With MS0, we obtain for Ga5 Sc1 Ti4 (space group P4/mmm, no. 123) a magnetic moment of 0.0 μ_B/atom.